{"compound": "CsRbK2CuAs2", "space_group": "R3m", "method": "PBEsol", "lowest optical phonon frequency at Γ (imaginary shown as negative) [cm-1]": 34.06}
{"compound": "CsI2", "space_group": "C2/m", "method": "PET-OMat-S (machine-learned potential)", "lowest optical phonon frequency at Γ (imaginary shown as negative) [cm-1]": 11.70}
{"compound": "RuCu3", "space_group": "P-6m2", "method": "PBEsol", "lowest optical phonon frequency at Γ (imaginary shown as negative) [cm-1]": 84.31, "ρab (phonon-limited, 300 K) [micro-ohm cm]": 15.20, "phonon-limited resistivity along the c axis at 300 K [micro-ohm cm]": 21.05, "electron-phonon coupling constant λ": 0.836, "electron mean free path at 300 K [nm]": 5.575}
{"compound": "BaAuMg2Si", "space_group": "I4mm", "method": "PET-OMat-S (machine-learned potential)", "lowest optical phonon frequency at Γ (imaginary shown as negative) [cm-1]": 79.56}
{"compound": "CdI2-type silicon(IV) sulfide", "system": "+1.5% (0001) biaxial strain", "method": "LDA", "lowest optical phonon frequency at Γ (imaginary shown as negative) [cm-1]": 234.3}
{"compound": "MgRh2CuB", "space_group": "P4/mmm", "method": "HSE06", "lowest optical phonon frequency at Γ (imaginary shown as negative) [cm-1]": 83.00}
{"compound": "Li2BaSiO4 (barium lithium orthosilicate)", "space_group": "I-42m", "method": "PBEsol", "lowest optical phonon frequency at Γ (imaginary shown as negative) [cm-1]": 135.2, "average high-frequency dielectric constant": 3.235, "polarization-averaged long-wavelength refractive index": 1.798, "birefringence n∥ − n⊥ relative to the optic axis": 0.023}
{"compound": "BaSnWO6", "space_group": "P312", "method": "MACE-MPA-0 (machine-learned potential)", "lowest optical phonon frequency at Γ (imaginary shown as negative) [cm-1]": 78.69}
{"compound": "Cd3Zn3S5Se", "space_group": "P3m1", "method": "Stillinger-Weber (force field)", "lowest optical phonon frequency at Γ (imaginary shown as negative) [cm-1]": 42.48}
{"compound": "Nb3CuAu2Zn6", "space_group": "Cmmm", "system": "uniaxial strain ε = -2.4% along [010]", "method": "r2SCAN", "lowest optical phonon frequency at Γ (imaginary shown as negative) [cm-1]": 45.80}
{"compound": "Na2HgS2", "space_group": "I4/mmm", "method": "PET-OMAD-S (machine-learned potential)", "lowest optical phonon frequency at Γ (imaginary shown as negative) [cm-1]": 18.86}
{"compound": "InTaO4 (indium orthotantalate)", "space_group": "I4_1/a", "method": "r2SCAN", "lowest optical phonon frequency at Γ (imaginary shown as negative) [cm-1]": 25.86, "average high-frequency dielectric constant": 4.710, "polarization-averaged long-wavelength refractive index": 2.170, "birefringence n∥ − n⊥ relative to the optic axis": -0.092}